First-principles data

Crystal & Space group & System & Theory & Electron band mass [m0] \\
\hline
Sn$_{3}$GeO$_{8}$ & #12 & -3% equibiaxial strain in (001) & PBEsol & 0.22 \\
alpha-cesium perrhenate & #141 & - & vdW-DF & 2.27 \\
Zr$_{3}$HfO$_{8}$ & #25 & - & PBEsol & 0.78 \\
InGa$_{3}$Al$_{2}$N$_{6}$ & #8 & -1.5% equibiaxial strain in (001) & PBE & 0.19 \\
Zn$_{2}$SSe & #156 & biaxially strained by +1% in the (0001) plane, cell otherwise fixed & PBE+U & 0.15 \\
Pb2O3 & Cmcm & - & PBEsol & 0.50 \\
cubic CsO4Cl & F-43m & -1% uniaxial strain along [110] & PBE & 0.57 \\
tungsten ditelluride & - & 2D form, under an in-plane biaxial strain of +1.5% & PBE+SOC & 0.36 \\
InGa$_{4}$As$_{5}$ & #82 & - & PBE & 0.02 \\
ZnSiO3 & Ibam & +1.5% uniaxial strain along [100] & r2SCAN & 0.47 \\
HfZr2TiO8 & C222 & -3% biaxial strain in the (001) plane & mBJ & 1.17 \\
In$_{3}$Ga$_{3}$Al$_{2}$P$_{8}$ & #156 & - & LDA & 0.12 \\
ZrS2 & P-3m1 & - & LDA & 0.52 \\
cubic rubidium lead iodide & - & - & PBEsol & 0.17 \\
RbAu$_{3}$Se$_{2}$ & #164 & - & PBE & 0.31 \\
lead metastannate & #99 & - & PBEsol & 0.26 \\